Simulation summary

When the Al$_{2}$AsSb(11-20) surface (R3m, no. 160) (film 12.7 angstroms in thickness) is calculated with LAK (remark: doubtful: it includes the strain energy of another functional's geometry), the surface energy per unit area is 0.68 J/m².
When the AgAs$_{2}$CuS$_{2}$(100) surface (Pmn2$_{1}$, no. 31) (film 3.9 angstroms in thickness) is calculated with DFT (PBE), the surface energy per unit area is 0.25 J/m².
When the (11-20) surface of 2H-AgCoO2 (P63/mmc) (4.3 Å film) is calculated with DFT (PBEsol), the surface energy per unit area is 1.60 J/m².
When the Ge$_{2}$Si$_{2}$TaW(100) surface (C2/m, no. 12) (film 12.3 angstroms in thickness) is calculated with r2SCAN meta-GGA (remark: doubtful: it includes the strain energy of another functional's geometry), the surface energy per unit area is 1.81 J/m².
We ran MEAM (force field) on the L11 CuPt(11-20) surface (R-3m, no. 166) (film 5.5 angstroms in thickness) and found that its surface energy per unit area is 1.96 J/m².
We ran SevenNet-0 (machine-learned potential) on the (111) surface of NiSi2 (Fm-3m) (9.4 Å film) and found that its surface energy per unit area is 0.80 J/m².
When the zinc-blende AlAs(110) surface (film 18.1 angstroms in thickness) is calculated with MS2 (remark: doubtful: it includes the strain energy of another functional's geometry), the surface energy per unit area is 0.90 J/m².
When the β-N$_{4}$Sn$_{3}$(0001) surface (P6$_{3}$/m, no. 176) (film 6.9 angstroms in thickness) is calculated with DFT (PBE), the surface energy per unit area is 1.50 J/m².
When the CSi$_{2}$(11-20) surface (P3m1, no. 156) (film 8.0 angstroms in thickness) is calculated with DFT-LDA (remark: doubtful: it includes the strain energy of another functional's geometry), the surface energy per unit area is 1.67 J/m².
We ran SevenNet-l3i5 (machine-learned potential) on the CrSi$_{2}$(110) surface (I4/mmm, no. 139) (film 8.6 angstroms in thickness) and found that its surface energy per unit area is 1.60 J/m².
We ran DFT-LDA on the O$_{4}$TiW(010) surface (Cmmm, no. 65) (film 13.7 angstroms in thickness) (remark: doubtful: it includes the strain energy of another functional's geometry) and found that its surface energy per unit area is 1.04 J/m².
When the (100) surface of Pb6S3Se2Te (C2/m) (12.8 Å film) is calculated with PET-MAD-S 1.6 (machine-learned potential), the surface energy per unit area is 0.30 J/m².
When the B1 SbY(110) surface (film 13.0 angstroms in thickness) is calculated with r2SCAN meta-GGA (remark: doubtful: it includes the strain energy of another functional's geometry), the surface energy per unit area is 1.13 J/m².
We ran DFT (PBEsol) on the rutile MoO$_{2}$(001) surface (film 6.3 angstroms in thickness) (remark: doubtful: the cells may differ in a second way, such as a distortion that only some of them made, so their differences needn't come from the stated change) and found that its surface energy per unit area is 1.05 J/m².
When the (001) surface of ZrSi2 (Cmcm) (3.7 Å film) is calculated with r2SCAN meta-GGA (remark: doubtful: it includes the strain energy of another functional's geometry), the surface energy per unit area is 1.62 J/m².
We ran r2SCAN meta-GGA on the NiPdSi$_{2}$(010) surface (Pmmn, no. 59) (film 4.9 angstroms in thickness) and found that its surface energy per unit area is 1.37 J/m².
We ran DFT (PBE) on the (100) surface of RuNiAl3 (I4mm) (6.1 Å film) (remark: doubtful: it includes the strain energy of another functional's geometry) and found that its surface energy per unit area is 2.24 J/m².
When the (001) surface of HfZrO4 (P-421m) (12.9 Å film) is calculated with DFT (PBE) (remark: doubtful: it includes the strain energy of another functional's geometry), the surface energy per unit area is 1.62 J/m².
We ran PBE+D2 on the In$_{3}$Ni$_{2}$(10-10) surface (P-3m1, no. 164) (film 11.5 angstroms in thickness) (remark: doubtful: it includes the strain energy of another functional's geometry) and found that its surface energy per unit area is 1.72 J/m².
When the HfNb$_{2}$O$_{6}$(001) surface (P4$_{2}$/mnm, no. 136) (film 17.9 angstroms in thickness) is calculated with r2SCAN meta-GGA (remark: doubtful: it includes the strain energy of another functional's geometry), the surface energy per unit area is 1.16 J/m².
We ran PET-OMAD-S (machine-learned potential) on the (010) surface of orthorhombic MgSiN2 (Pna21) (16.2 Å film) and found that its surface energy per unit area is 2.08 J/m².
We ran PET-OMat-S (machine-learned potential) on the (100) surface of WCoSi (Pnma) (9.0 Å film) and found that its surface energy per unit area is 3.22 J/m².
We ran DFT (PBEsol) on the (111) surface of LuIn3 (Pm-3m) (10.4 Å film) and found that its surface energy per unit area is 0.81 J/m².
We ran DFT-LDA on the CdF$_{4}$Mg(100) surface (Cmmm, no. 65) (film 3.5 angstroms in thickness) (remark: doubtful: it includes the strain energy of another functional's geometry) and found that its surface energy per unit area is 0.99 J/m².
When the AuGaTe$_{2}$(11-20) surface (R3m, no. 160) (film 9.1 angstroms in thickness) is calculated with DFT (PBEsol) (remark: doubtful: it includes the strain energy of another functional's geometry), the surface energy per unit area is 0.20 J/m².
We ran SevenNet-0 (machine-learned potential) on the L10 FePt(110) surface (P4/mmm, no. 123) (film 5.7 angstroms in thickness) and found that its surface energy per unit area is 1.78 J/m².
We ran DFT (PBE) on the ISi$_{2}$Y$_{3}$(11-20) surface (P-3m1, no. 164) (film 4.1 angstroms in thickness) (remark: doubtful: it includes the strain energy of another functional's geometry) and found that its surface energy per unit area is 1.03 J/m².
We ran DFT-LDA on the GaInN$_{2}$(10-10) surface (R-3m, no. 166) (film 3.7 angstroms in thickness) (remark: doubtful: it includes the strain energy of another functional's geometry) and found that its surface energy per unit area is 1.80 J/m².
We ran r2SCAN meta-GGA on the CuO(101) surface (P4$_{2}$/mmc, no. 131) (film 10.2 angstroms in thickness) (remark: doubtful: it includes the strain energy of another functional's geometry) and found that its surface energy per unit area is 0.84 J/m².
We ran PBEsol+U on the cuprite Cu$_{2}$O(111) surface (film 12.2 angstroms in thickness) (remark: doubtful: it includes the strain energy of another functional's geometry) and found that its surface energy per unit area is 0.92 J/m².
When the ZnZr$_{2}$(101) surface (I4/mmm, no. 139) (film 15.8 angstroms in thickness) is calculated with DFT (PBE), the surface energy per unit area is 1.66 J/m².
When the orthorhombic RuTe$_{2}$(100) surface (film 13.4 angstroms in thickness) is calculated with rev-vdW-DF2 (remark: doubtful: it includes the strain energy of another functional's geometry), the surface energy per unit area is 1.57 J/m².